DFT results

Crystal, Symmetry, System, Method, Remark, Result
beta-Si3N4, P63/m, "Ge on Si's site, in its lowest form at each charge", HSE, not checked against measurements, "lowest eigenvalue of the elastic dipole tensor in charge state -2, with the Fermi level at the VBM (positive for lattice expansion) 4.7 eV; middle of the three eigenvalues of the elastic dipole P, charge state q = -2, Fermi level pinned at the VBM, P > 0 for expansion 5.4 eV; largest eigenvalue of the defect force-dipole tensor at charge -2, with the Fermi level at the valence band edge (positive when the defect expands the lattice) 20.8 eV"
gas-phase dissociative ionization e⁻ + Rh(MeCp)(C2H4) → Rh(C2H4)⁺ + MeCp + 2 e⁻, -, -, ωB97M-V//ωB97X-D3(BJ), not checked against measurements, reaction threshold energy from thermochemistry at 0 K 10.16 eV
dissociation of adsorbed CH3C(CH2)CH3 into adsorbed CH3C(CH)CH3 and an adsorbed H atom on Al-terminated γ-TiAl(110), -, -, optB88-vdW//rev-vdW-DF2, the same calculation in rev-vdW-DF2 missed its lab check, activation energy (Ea) relative to the adsorbed reactant state 0.92 eV; ETS − E(gas-phase reactant) 0.34 eV
"acetic acid adsorbed on W(110), with half a layer of O in threefold hollows (2×1)", -, "non-dissociative adsorption, θ = 0.88 nm⁻²", rev-vdW-DF2, -, "min. d(O–W), adsorbate O to surface W 2.19 Å"
pre-reactive complex for the protonolysis reaction NbI5 + N2H4 → Nb(NH2NH)I4 + HI in the gas phase, -, spin singlet, PW6B95-D3(BJ)//ωB97X-D3(BJ), not checked against measurements, enthalpy change from the free reactants at 298 K -111.7 kJ mol⁻¹
aqueous-phase scission of the silicon–oxygen bond in Si(OH)3-OSi(OH)F2 (a molecular model for SiO2) by HF, -, "associative pathway, 3 additional explicit waters, etchant concentration 1 mol/L", LC-ωPBE-D3(BJ)/SMD//B3LYP-D4, this method missed its lab check; the change with temperature is unreliable, decadic logarithm of the Eyring–Polanyi rate per bond in s⁻¹ at 80 °C with etchant at 1 mol dm⁻³ 5.3
D022 Ni3Ta, -, -, PBEsol + Boltzmann transport, the same calculation in r2SCAN missed its lab check, "electron mean free path in the a direction at 295 K, as the ρλ product over the electron-phonon resistivity 14.7 nm; electron mean free path in the c direction at 295 K, as the ρλ product over the electron-phonon resistivity 12.9 nm; electron mean free path along [100], weighted by contribution to the current, at 295 K 15.2 nm; c-axis electron mean free path at 295 K (current-weighted average) 14.3 nm"
aqueous cleavage of the Ge-H bond of GeH(GeH3)2-H (a cluster model of germanium) by water (helped by ethylenediamine), -, "associative pathway, 3 additional explicit waters, etchant concentration 1 mol/L", ωB97M-V/SMD//B3LYP-D4, "this method missed its lab check; rough, as its top isn't a saddle; ωB97M-V's barriers for Ge and SiGe are far above those from measured etch rates", Gibbs energy of activation at 25 °C taken as the largest increase from the reactants or any preceding minimum 148.6 kJ mol⁻¹; decadic logarithm of the Eyring–Polanyi rate per bond in s⁻¹ at 25 °C with etchant at 1 mol dm⁻³ -13.2; per-bond log_10(k_TST/L mol⁻¹ s⁻¹) at 25 °C in the dilute limit -13.2
trigonal Pt2Al3 intermetallic, P-3m1, Al on Pt's site paired with one Pt vacancy, r²SCAN, this method missed its lab check on diffusion in compounds, effective defect formation energy in the stoichiometric compound at 300 °C 3.31 eV
α-cristobalite SiO2(101) with 4.9 ≡Si-OH per nm² (one OH per surface Si bearing it), -, "etch step (*NH)2(*O)SiF + HF(g) + HF(g) → (*NH)(*O)SiF2···*NH2 + HF(g) (HF adding across the Si-N back bond, with a second HF as the proton's relay; NH in place of two of the site's O neighbours), 1.63 nm^2 surface supercell", HSE06-D3(BJ)//r2SCAN+rVV10, not checked against measurements; a better way to the gas may need less, E_des of the gaseous product 0.61 eV
AbA BaC-stacked antiparallel heterobilayer of SnS2 on H-MoTe2, -, "stacking sequence read from the bottom up, capital letters denote anions, lattice-matched by strain", HSE06 on r2SCAN+rVV10 geometries, not checked against measurements, calculated bandgap 0.5 eV
gaseous NiCl2(PH3), -, name: dichloro(phosphine)nickel, PBE0-D3(BJ)//ωB97X-D3(BJ), "the singlet is spin-contaminated, so the true gap may differ much", electronic energy difference (singlet minus triplet) 0.30 eV